[transition-state theory on r2SCAN+rVV10] Cu(111) (clean surface), (1,3-cyclohexadiene)(methylcyclopentadienyl)iridium adsorbed on a full inhibitor layer of aniline (bound by aniline → C6H6N* + ½ H2; 5.4 per nm²), lateral cell area 1.48 nm², under 10 Pa of gas (remark: not checked against measurements; with estimated vibrations): log10(equilibrium coverage) of the molecularly adsorbed species at 250 °C, as a fraction of sites and with reactions neglected = -10.3
[transition-state theory on optB88-vdW//r2SCAN+rVV10] Rh(111) (clean surface), bis(ethylcyclopentadienyl)ruthenium adsorbed on a full inhibitor layer of (dimethylamino)trimethylsilane (bound by SiMe3(NMe2) → SiC5H14N* + ½ H2; 2.0 per nm²), less one molecule per cell,, lateral cell area 0.99 nm², under 10 Pa of gas (remark: not checked against measurements; crowded by its periodic images; its electronic state is in doubt; r2SCAN+rVV10's magnetism here may be an artefact; with estimated vibrations): log10(equilibrium coverage) of the molecularly adsorbed species at 250 °C, as a fraction of sites and with reactions neglected = -3.4
[transition-state theory on r2SCAN+rVV10] β-Si3N4(0001) terminated with 6.0 Cl/nm² and 6.0 NH/nm², MoF6 adsorbed, lateral cell area 1.50 nm², under 10 Pa of gas (remark: not checked against measurements): log10(equilibrium coverage) of the molecularly adsorbed species at 250 °C, as a fraction of sites and with reactions neglected = -9.7
[transition-state theory on rev-vdW-DF2//r2SCAN+rVV10] TiN(100) (clean surface), tricarbonyl(trimethylenemethane)ruthenium adsorbed on a full inhibitor layer of phenylphosphonic acid (bound by PhPO3H2 → PC6H6O3* + ½ H2; 4.5 per nm²), less one molecule per cell,, lateral cell area 1.78 nm², under 10 Pa of gas (remark: not checked against measurements; with estimated vibrations): log10(equilibrium coverage) of the molecularly adsorbed species at 250 °C, as a fraction of sites and with reactions neglected = -9.9
[transition-state theory on rev-vdW-DF2//r2SCAN+rVV10] Co(0001) (clean surface), dimethylbis(methylcyclopentadienyl)hafnium adsorbed, lateral cell area 1.47 nm², under 10 Pa of gas (remark: this method missed its lab check on desorption): log10(equilibrium coverage) of the molecularly adsorbed species at 250 °C, as a fraction of sites and with reactions neglected = -4.1
[transition-state theory on optB88-vdW//r2SCAN+rVV10] W(110) (clean surface), (cyclopentadienyl)tris(dimethylamido)hafnium adsorbed on a full inhibitor layer of 1-octanethiol (bound by OctSH → C8H17S* + ½ H2; 6.1 per nm²), less one molecule per cell,, lateral cell area 1.48 nm², under 10 Pa of gas (remark: not checked against measurements; with estimated vibrations): log10(equilibrium coverage) of the molecularly adsorbed species at 250 °C, as a fraction of sites and with reactions neglected = -8.3
[transition-state theory on r2SCAN+rVV10] m-HfO2(-111) with surface hydroxyls present as bridging OH (2.3 nm⁻²) and terminal OH (2.3 nm⁻²), HfCl4 adsorbed on a full inhibitor layer of (dimethylamino)trimethylsilane (bound by SiMe3(NMe2) + H* → SiC3H9* + C2H7N; 3.1 per nm²), lateral cell area 1.31 nm², under 10 Pa of gas (remark: not checked against measurements; with estimated vibrations): log10(equilibrium coverage) of the molecularly adsorbed species at 250 °C, as a fraction of sites and with reactions neglected = -10.2
[transition-state theory on rev-vdW-DF2//r2SCAN+rVV10] hexagonal La2O3(0001) surface with a hydroxyl density of 10.0 OH/nm², tricarbonyl(trimethylenemethane)ruthenium adsorbed on a full inhibitor layer of aniline (bound by aniline + OH* → C6H6N* + H2O; 3.3 per nm²), lateral cell area 1.20 nm², under 10 Pa of gas (remark: not checked against measurements; the slab has a lower form; the surface has many forms, and lower ones may exist; with estimated vibrations): log10(equilibrium coverage) of the molecularly adsorbed species at 250 °C, as a fraction of sites and with reactions neglected = -8.4
[transition-state theory on optB88-vdW//r2SCAN+rVV10] Ru(0001) (clean surface), TiI4 adsorbed on a full inhibitor layer of butanethiol (bound by BuSH → C4H9S* + ½ H2; 5.7 per nm²), less one molecule per cell,, lateral cell area 1.57 nm², under 10 Pa of gas (remark: not checked against measurements; the adsorbed precursor is ionized, so this holds only at about one per cell; with estimated vibrations): log10(equilibrium coverage) of the molecularly adsorbed species at 400 °C, as a fraction of sites and with reactions neglected = -5.9
[transition-state theory on HSE06-D3(BJ)//r2SCAN+rVV10] amorphous SiO2 with 4.1 OH per nm², carrying the product of O-H* + Ru(acac)2(CO)2 → O-Ru(acac)(CO)2* + Hacac, H2 adsorbed, lateral cell area 1.45 nm², under 10 Pa of gas (remark: not checked against measurements; one patch of a glass that a learned potential made; the precursor's own reaction is doubtful; the slab has a lower form): log10(equilibrium coverage) of the molecularly adsorbed species at 250 °C, as a fraction of sites and with reactions neglected = -4.8
[transition-state theory on HSE06-D3(BJ)//r2SCAN+rVV10] 2×1-reconstructed Ge(100) with both atoms of each dimer terminated by one H apiece, bis(ethylcyclopentadienyl)ruthenium adsorbed, lateral cell area 1.28 nm², under 10 Pa of gas (remark: not checked against measurements): log10(equilibrium coverage) of the molecularly adsorbed species at 250 °C, as a fraction of sites and with reactions neglected = -5.9
[transition-state theory on optB88-vdW//r2SCAN+rVV10] Ir(111) (clean surface), tricarbonyl(trimethylenemethane)ruthenium adsorbed on a full inhibitor layer of aniline (bound by aniline → aniline*; 1.3 per nm²), less one molecule per cell,, lateral cell area 1.59 nm², under 10 Pa of gas (remark: not checked against measurements; with estimated vibrations): log10(equilibrium coverage) of the molecularly adsorbed species at 250 °C, as a fraction of sites and with reactions neglected = 0.0
[transition-state theory on HSE06-D3(BJ)//r2SCAN+rVV10] Cu2O(100) with a bridging-OH density of 5.6 nm⁻² (copper native-oxide model), holding the O-MoOCl3* left when MoOCl4 reacts with O-H* and releases HCl, H2 adsorbed, lateral cell area 1.43 nm², under 10 Pa of gas (remark: not checked against measurements; its electronic state is in doubt; the precursor's own reaction is doubtful): log10(equilibrium coverage) of the molecularly adsorbed species at 250 °C, as a fraction of sites and with reactions neglected = -6.8
[transition-state theory on ωB97M-V//r2SCAN+rVV10] amorphous Si2N2O with 1.7 NH2, 3.4 OH and 3.4 NH per nm², tricarbonyl(2,3-dimethylbutadiene)ruthenium adsorbed, 1.18 nm² cell, gas at 10 Pa (remark: not checked against measurements; one patch of a glass that a learned potential made; the slab has a lower form): log10(equilibrium coverage) of the molecularly adsorbed species at 250 °C, as a fraction of sites and with reactions neglected = -7.0
[transition-state theory on ωB97M-V//r2SCAN+rVV10] clean, unfunctionalized surface of amorphous Al2O3, HfCl4 adsorbed on a full inhibitor layer of aniline (bound by aniline → C6H6N* + H*; 2.7 per nm²), lateral cell area 1.11 nm², under 10 Pa of gas (remark: not checked against measurements; one patch of a glass that a learned potential made; with estimated vibrations): log10(equilibrium coverage) of the molecularly adsorbed species at 250 °C, as a fraction of sites and with reactions neglected = -0.8
[transition-state theory on optB88-vdW//r2SCAN+rVV10] Si0.5Ge0.5(100)-(2×1), with one H on each dimer atom, Si3H8 adsorbed, 1.22 nm² cell, gas at 10 Pa (remark: not checked against measurements; one random arrangement of the alloy): log10(equilibrium coverage) of the molecularly adsorbed species at 250 °C, as a fraction of sites and with reactions neglected = -7.9